Computed values

Within PBEsol on HSE06 geometries, the point defect Sr$_{\mathrm{Al}}$ in wurtzite AlN (#186) (charge +1, spin 1, about Cs symmetry, nucleus: Sr with 5 N at 2.28 to 2.90 Å, part of the defect, 2.3 Å from the atom with the most spin) is found to have a C$_Q$(⁸⁷Sr) of -69.7 MHz and a Voronoi atomic spin population ρ of 0.106 electrons. The (C$_{\mathrm{O}}$ + Sr$_{\mathrm{Hf}}$) complex in ordered Hf$_{0.5}$Zr$_{0.5}$O$_2$ (#7) (polar orthorhombic phase, Hf and Zr in alternate (001) planes, charge -1, spin 1/2, on the O site with 2 Hf and 1 Zr at a mean 2.11 Å, about C1 symmetry, nucleus: Sr with 7 O at 2.36 to 3.06 Å and 1 C at 2.61 Å, part of the defect, 2.61 Å from the atom with the most spin) was studied in r2SCAN on HSE06 geometries, where its C$_Q$(⁸⁷Sr) equals -62.7 MHz and its Voronoi atomic spin population ρ equals 0.007 electrons. Within PBEsol on HSE06 geometries, the point defect Sr$_{\mathrm{Hf}}$ in polar orthorhombic HfO$_2$ (#29) (charge -1, spin 1/2, about C1 symmetry, nucleus: Sr with 8 O at 2.32 to 3.04 Å, part of the defect, 2.33 Å from the atom with the most spin) (remark: this charge is never the stable one; the electron may be partly the host's own) is found to have a C$_Q$(⁸⁷Sr) of -54.3 MHz and a Voronoi atomic spin population ρ of 0.021 electrons. The point defect Sr$_{\mathrm{Ga}}$ in wurtzite GaN (charge +1, spin 1, about Cs symmetry, nucleus: Sr with 5 N at 2.30 to 3.00 Å, part of the defect, 2.34 Å from the atom with the most spin) was studied in PBEsol on HSE06 geometries (remark: the sign means little, as η is near 1), where its C$_Q$(⁸⁷Sr) equals 43.2 MHz.